DFT results

BaBiCuTe2Se (space group Cmc21, no. 36) by r2SCAN -> volume 31 Å³/atom
plumbous iodide (PbI2), two-dimensional structure, +0.5% equibiaxial in-plane strain by PBEsol -> electron affinity 3.9 eV
Ta2SnSi3C6 (space group P1, no. 1) by HSEsol -> volume 13 Å³/atom
Fe3Sn2 (space group R-3m, no. 166), under biaxial strain of +3% in the (0001) plane, other dimensions fixed by PBEsol+DMFT -> calculated band gap 0.0 eV